compound & symmetry & system & measured & functional & formation energy per atom [eV per atom] \\
\hline
ordered In$_{1.75}$Al$_{0.25}$O$_{3}$ & P4$_{2}$/nmc & - & - & r²SCAN & -1.98 \\
Hf3ZnN & Cmcm & - & - & r²SCAN & -0.98 \\
Zr$_{8}$N$_{5}$ & P-4m2 & - & - & r²SCAN & -1.53 \\
Mo$_{3}$LiN$_{4}$ & Pc & - & - & r²SCAN & -0.70 \\
VMg$_{4}$S$_{5}$ & I4/m & - & - & r2SCAN+rVV10 & -1.60 \\
HgZnS2 & I-42d & - & - & HSE06+D3 & -0.60 \\
ReO$_{3}$ & P6/mmm & - & ReO3 (Pm-3m): formation enthalpy -147 kcal/mol (298 K) & r²SCAN & -1.70 \\
Bi$_{2}$Au$_{2}$Ba & I4/mmm & - & - & r2SCAN+rVV10 & -0.54 \\
AlPt$_{2}$Sc & Fm-3m & - & - & r²SCAN & -1.19 \\
Ag6PbBr8 & Fm-3m & - & - & r2SCAN+rVV10 & -0.54 \\
HfAl$_{10}$Tl$_{8}$Cs$_{2}$Ge$_{9}$O$_{40}$ & P-4 & - & - & HSE & -2.16 \\
GeSeS & C2 & - & - & r²SCAN & -0.33 \\
Cs2GeICl3 & Pnma & - & - & r²SCAN & -1.60 \\
OsWRe$_{2}$O$_{12}$ & No. 166 & - & - & r²SCAN & -1.74 \\
ordered K$_{0.5}$Li$_{0.5}$LuO$_{2}$ & P-3m1 & - & - & HSE & -2.87 \\
alpha-V$_{3}$S & - & - & - & r²SCAN & -0.62 \\
Bi$_{4}$Ni$_{4}$Sc$_{5}$NaTe$_{2}$ & P3m1 & - & - & r²SCAN & -0.87 \\
Pd5Zn2In2 & P4/mmm & - & - & r²SCAN & -0.54 \\
CrFeRb$_{4}$O$_{8}$ & P2$_{1}$/m & - & - & r2SCANh & -1.76 \\
Fe4Ni5 & I4/mmm & - & - & r²SCAN & -0.08 \\
Ag2CdSnSe4 & I-4 & - & Ag2CdSnSe4 (orthorhombic, Cmc21): formation enthalpy -300.8 kJ/mol (298 K, EMF) & r²SCAN & -0.42 \\
Ti$_{3}$ScN$_{3}$ & Pm-3m & - & - & r²SCAN & -1.67 \\
Ni$_{3}$CoSi$_{8}$ & I4/mmm & - & - & r²SCAN & -0.41 \\
MgSi5P2 & P-4m2 & - & - & r2SCAN+rVV10 & -0.20 \\
Fe3Cu3Zn2 & P4/mmm & - & - & r²SCAN & 0.00 \\
Sn$_{3}$BiTe$_{2}$ & P-3m1 & - & - & r2SCAN+rVV10 & -0.08 \\
YRbF$_{4}$ & Cmcm & no spin & - & r²SCAN & -3.94 \\
π-DyBO$_{3}$ & - & - & - & r²SCAN & -3.40 \\
Ti4Nb3Al & Im-3m & - & - & r²SCAN & -0.07 \\
MgPd3O6 & Cmmm & - & - & HSE & -0.87 \\
Al$_{4}$CuHf$_{4}$C$_{7}$ & R-3m & - & - & r²SCAN & -0.60 \\
Zn$_{2}$CoMn & Immm & - & - & r²SCAN & -0.14 \\